Compound & Space group & Theory & Result \\
\hline
ReSi$_3$U$_2$ & P6$_3$/mmc, No. 194 & r2SCAN meta-GGA & density of states at the Fermi level with spin-orbit coupling 1.27 per eV per atom \\
LaNi2 & P6/mmm & r2SCAN meta-GGA & 5d-projected local density of states at the Fermi level per eV per lanthanum atom 0.48; 4f-projected local density of states at the Fermi level per eV per lanthanum atom 0.031; 3d-projected local density of states at the Fermi level per eV per nickel atom 0.26 \\
Au$_2$SbSc$_5$ & I4/mcm, No. 140 & r2SCAN meta-GGA & 3d-projected local density of states at the Fermi level per eV per scandium atom 1.05; 5d-projected local density of states at the Fermi level per eV per gold atom 0.087; 5s-projected local density of states at the Fermi level per eV per antimony atom 0.013; 5p-projected local density of states at the Fermi level per eV per antimony atom 0.15 \\
Ca3Cu3Ga & C2/m & r2SCAN meta-GGA & E$_f$ -0.21 eV per atom \\
CaNi$_2$Sn & P6$_3$/mmc, No. 194 & r2SCAN meta-GGA & worst-axis ρ$_{0λ}$ 29.2 ×10⁻¹⁶ Ω m² \\
N$_2$ScV & P6$_3$/mmc, No. 194 & r2SCAN meta-GGA & V quadrupolar coupling magnitude 1.83 MHz; frequency of the uppermost V NQR line 0.392 MHz; electric field gradient V$_{zz}$ at N -0.89 ×10²¹ V/m²; asymmetry parameter of the electric field gradient at N 0.00; N quadrupolar coupling magnitude 0.439 MHz; frequency of the uppermost N NQR line 0.329 MHz \\
CsRb2PuBr6 & P21/c & r2SCAN+U & energy above the hull (EAH) 24 meV/atom; crystallographic density D$_x$ 4.02 g/cm^3 \\
Nd3Mn4Sn4 & Immm & r2SCAN meta-GGA & volume 23.8 Å³ per atom \\
In$_2$ScZr & P4/mmm, No. 123 & r2SCAN meta-GGA & average net Bader charge per Sc atom 1.23 e; average net Bader charge per Zr atom 0.88 e; average net Bader charge per In atom -1.05 e \\
C$_8$H$_7$N$_3$O$_3$S & P$\bar{1}$, No. 2 & r2SCAN+rVV10 shifted to the HSE06 gap & refractive index at 589 nm in a direction 35° from the a axis 1.55; principal refractive index at 589 nm (28° from b) 2.03; refractive index at 589 nm in a direction 55° from the a axis 2.17 \\
AgCl$_6$HfLi & P$\bar{3}$1c, No. 163 & r2SCAN meta-GGA & mean Li Bader volume 3.6 Å3; mean Ag Bader volume 19.9 Å3; mean Hf Bader volume 11.5 Å3; mean Cl Bader volume 29.4 Å3 \\
F$_3$FeK$_2$O$_4$S & Pbcn, No. 60 & HSE06 hybrid DFT & largest sphere-integrated Fe moment magnitude 4.05 Bohr magnetons; largest sphere-integrated F moment magnitude 0.12 Bohr magnetons \\
gallia & R3m, No. 160 & r2SCAN meta-GGA & closest Ga–O contact distance 1.81 Å \\
Bi$_3$Ga$_5$O$_{12}$ & Ia$\bar{3}$d, No. 230 & r2SCAN meta-GGA & B/G ratio 2.27; speed of longitudinal sound waves 5.73 km/s; transverse sound velocity 3.02 km/s; Debye velocity 3.37 km/s; characteristic Debye temperature Θ 435 K; minimal lattice thermal conductivity (k$_{min}$) 1.2 W m-1 K-1 \\
Ca$_4$IrO$_6$ & R$\bar{3}$c, No. 167 & HSE06 hybrid DFT & conduction-band effective mass along the lightest axis 3.1 m_e; electron effective mass along the heaviest direction 4.4 m_e; m$_e$* (DOS) 3.5 m_e; conduction band effective density of states N$_c$ at 300 K 1.6e+20 per cm³; m$_h$* 2.4 m_e; smallest principal hole effective mass 2.1 m_e \\
C8H16I4O4U & P21/c & r2SCAN+rVV10 & total magnetic moment per atom 0.00 μB/atom \\